DFT-LDA run on Ta2HfN3 [P-6] finished: mean density of states in a window of roughly ±0.2 eV centred on EF = 0.225 states/eV per atom
PBE+D3(BJ) run on CdSn3O4 [Pmm2], external pressure of 4.5 GPa finished: mean density of states in a window of roughly ±0.2 eV centred on EF = 0.126 states/eV per atom